Simulation summary

Cs2AgCuO4 (space group Amm2, #38), neutral copper vacancy (VCu), supercell size: 32 atoms, reference: pure elements by DFT (PBEsol) (remark: doubtful) -> formation energy E_f 5.06 eV
Zr2Te (space group C2/m), neutral Te vacancy (site 2 of 2), 36-atom cell, Zr-rich by MACE-MPA-0 (machine-learned potential) -> formation energy E_f 1.47 eV
Rh4NiZnIn2 (space group P4/mmm, #123), neutral rhodium vacancy (VRh), supercell size: 32 atoms, reference: pure elements by r²SCAN+rVV10 -> formation energy E_f 1.00 eV
In5GaTe4Se2 (space group P3m1), neutral Se vacancy (next to 6 In), 36-atom cell, from the pure elements by SevenNet-l3i5 (machine-learned potential) -> formation energy E_f 1.32 eV
Fe3Sn4 (space group C2/m, #12), neutral tin vacancy (VSn) (site 1 of 2), supercell of 28 atoms, under iron-rich conditions by PET-OMat-S (machine-learned potential) -> formation energy E_f 1.98 eV
Au5Cu3Sn8 (space group P3m1), neutral Au interstitial, 48-atom cell, from the pure elements by DFT (r2SCAN) -> formation energy E_f 0.36 eV
Ta6Nb (space group R-3, #148), neutral antisite niobium on the tantalum sublattice (NbTa), supercell of 35 atoms, under tantalum-rich conditions by r²SCAN+SOC (remark: doubtful: it includes the strain energy of another functional's geometry) -> formation energy E_f -0.05 eV
La2Au3Cu (space group Pmm2, #25), neutral antisite copper on the gold sublattice (CuAu) (next to 3 Au), supercell size: 24 atoms, reference: pure elements by r²SCAN+SOC (remark: doubtful: it includes the strain energy of another functional's geometry) -> formation energy E_f 0.98 eV
MgV4GaC2 (space group P-6m2), neutral Ga-on-Mg antisite, 32-atom cell, from the pure elements by DFT (PBEsol) -> formation energy E_f -1.29 eV
Nb8AsP7 (space group P1), neutral O interstitial, 32-atom cell, from the pure elements by hybrid DFT (HSE06) (remark: doubtful: it includes the strain energy of another functional's geometry) -> formation energy E_f -1.34 eV
Hf3S4Te2 (space group P-3m1, #164), neutral sulfur vacancy (VS) (site 2 of 2), supercell size: 36 atoms, reference: pure elements by HSE06+D3(BJ) (remark: doubtful: it includes the strain energy of another functional's geometry) -> formation energy E_f 5.15 eV
CoNbGe2 (space group P4/nmm, #129), neutral native germanium interstitial (Ge_{i}), supercell size: 32 atoms, reference: pure elements by optPBE-vdW (remark: doubtful: it includes the strain energy of another functional's geometry) -> formation energy E_f 5.34 eV
W2CrS4Se2 (space group P3m1), neutral S vacancy (site 3 of 4), 36-atom cell, from the pure elements by DFT (LDA) (remark: doubtful: it includes the strain energy of another functional's geometry) -> formation energy E_f 4.08 eV
Zn2SnSi2O8 (space group C2/m), neutral Zn-on-Si antisite, 26-atom cell, from the pure elements by WC (remark: doubtful: it includes the strain energy of another functional's geometry) -> formation energy E_f 5.79 eV
MgScPd6 (space group P4/mmm, #123), neutral antisite magnesium on the palladium sublattice (MgPd) (next to 8 Pd and 4 Sc), supercell size: 32 atoms, reference: pure elements by DFT (r2SCAN) -> formation energy E_f -0.46 eV
CePt4B (space group P6/mmm, #191), neutral cerium vacancy (VCe) (6-fold site), supercell size: 36 atoms, reference: pure elements by DFT (PBEsol) -> formation energy E_f 5.41 eV